[r²SCAN] HoReB4 [Pbam] (remark: metallic, and in good metals electrons carry most of the heat): bulk/shear modulus ratio = 1.18, P-wave velocity VP = 6.98 km/s, shear sound velocity = 4.40 km/s, mean acoustic wave velocity = 4.84 km/s, characteristic Debye temperature Θ = 664 K, minimum lattice thermal conductivity κ_min = 1.9 W/m·K
[r²SCAN+rVV10] CaSe₂ [#15]: rigidity modulus = 22.2 GPa, Young's modulus = 57.4 GPa, lateral contraction ratio ν = 0.29, density ρ = 4.31 g/cc, modulus of hydrostatic compression = 44.6 GPa, elastic anisotropy (universal index) = 1.8